monoclinic In5AlAsSb5 [Cm], point defect In_{Sb} (q = 0) (site 4 of 5), supercell size: 36 atoms, reference: pure elements
functional: r2SCAN
remark: doubtful
formation energy: 1.68 eV

hexagonal Nb2WMoSe8 [P-6m2], point defect W_{Nb} (q = 0), supercell size: 36 atoms, reference: pure elements
functional: r2SCAN+D3(BJ)
formation energy: 1.06 eV

LaCoGeN [P4/nmm], neutral O interstitial, 32-atom cell, from the pure elements
functional: HSE06
remark: doubtful: it includes the strain energy of another functional's geometry
formation energy: -1.77 eV

tetragonal Ta4FeP [P4/mcc], point defect Va_{Fe} (q = 0), supercell size: 24 atoms, reference: pure elements
functional: vdW-DF2
remark: doubtful: it includes the strain energy of another functional's geometry
formation energy: 1.72 eV

LuScS2Br2, point defect Lu_{Sc} (q = 0) in a sheet, supercell size: 36 atoms, reference: pure elements
functional: PBEsol
formation energy: -0.31 eV

Co4Ni3Ag [P2/m], neutral Ni-on-Ag antisite, 32-atom cell, from the pure elements
functional: optPBE-vdW
remark: doubtful: it includes the strain energy of another functional's geometry
formation energy: -1.39 eV

rhombohedral VTa3NbC5 [R3m], point defect Va_{Ta} (q = 0) (site 2 of 3), supercell size: 40 atoms, reference: pure elements
functional: r2SCAN+D3(BJ)-ATM+SOC
remark: doubtful: it includes the strain energy of another functional's geometry
formation energy: 4.39 eV

hexagonal Sc10Ge3Te3 [P-62m], point defect Sc_{Te} (q = 0), supercell size: 32 atoms, reference: pure elements
functional: vdW-DF3-opt2
remark: doubtful: it includes the strain energy of another functional's geometry
formation energy: 3.26 eV

LaAuO3 [P21/m], neutral O vacancy (4-fold site), 30-atom cell, from the pure elements
functional: MACE-MPA-0 (machine-learned potential)
formation energy: 2.59 eV

cubic V15Ru [Pm-3m], point defect Va_{V} (q = 0) (site 4 of 4), ruthenium-rich, 32 atoms/cell
functional: r2SCAN
formation energy: 2.73 eV

cubic Rb2VBr6 [Fm-3m], point defect He_{i} (q = 0), supercell size: 36 atoms, reference: pure elements
functional: PET-OMat-S (machine-learned potential)
formation energy: 0.31 eV

monoclinic InGa4AlSb6 [P2], point defect In_{Ga} (q = 0) (site 2 of 2), supercell size: 24 atoms, reference: pure elements
functional: GAM
remark: doubtful: it includes the strain energy of another functional's geometry
formation energy: 0.63 eV

monoclinic InGa5P2As4 [Cm], point defect Va_{As} (q = 0) (site 4 of 4), supercell size: 36 atoms, reference: pure elements
functional: r2SCAN
remark: doubtful
formation energy: 3.58 eV

tetragonal ScCo4Al8 [I4/mmm], point defect Va_{Co} (q = 0), supercell size: 26 atoms, reference: pure elements
functional: HSE06
remark: doubtful: it includes the strain energy of another functional's geometry
formation energy: 1.13 eV

triclinic ferric orthophosphate [P-1], point defect Li_{i} (q = 0), supercell size: 36 atoms, reference: pure elements
functional: r2SCAN+rVV10
remark: doubtful: it includes the strain energy of another functional's geometry
formation energy: -2.64 eV

rhombohedral RbLi2YCl6 [R-3], point defect Li_{i} (q = 0), supercell size: 40 atoms, reference: pure elements
functional: PBEsol
formation energy: 1.18 eV

Al4P3As [Amm2], neutral P vacancy (site 1 of 4), 32-atom cell, from the pure elements
functional: PBEsol+D3(BJ)
remark: doubtful: it includes the strain energy of another functional's geometry
formation energy: 4.32 eV

monoclinic YAgS2 [C2/m], point defect Va_{Ag} (q = 0), supercell size: 32 atoms, reference: pure elements
functional: HSE06
remark: doubtful: it includes the strain energy of another functional's geometry
formation energy: 1.66 eV

Ba2Sr2Ca3 [R-3m], neutral Sr-on-Ca antisite (next to 2 Ba and 6 Sr), 28-atom cell, from the pure elements
functional: r2SCAN+SOC
remark: doubtful: it includes the strain energy of another functional's geometry
formation energy: -0.05 eV

In3Ga3P4As2 [Pmm2], neutral As vacancy (next to 2 Ga and 2 In), 24-atom cell, from the pure elements
functional: PBEsol
formation energy: 2.19 eV

monoclinic Sn3Ge7Si2 [C2], point defect Va_{Sn} (q = 0) (next to 2 Ge and 2 Sn), supercell size: 36 atoms, reference: pure elements
functional: PBEsol
formation energy: 1.20 eV

Cu2Ni3Ge2 [R-3m], neutral H interstitial, 28-atom cell, from the pure elements
functional: AM05
remark: doubtful: it includes the strain energy of another functional's geometry
formation energy: 0.34 eV

Au3Sb2 [P21/c], neutral Sb vacancy, 30-atom cell, Sb-rich
functional: PET-MAD-S 1.6 (machine-learned potential)
formation energy: 1.45 eV

La2Pt4Zn3Al [P-4m2], neutral La-on-Pt antisite (site 2 of 3), 30-atom cell, from the pure elements
functional: HSE06
remark: doubtful: it includes the strain energy of another functional's geometry
formation energy: 2.54 eV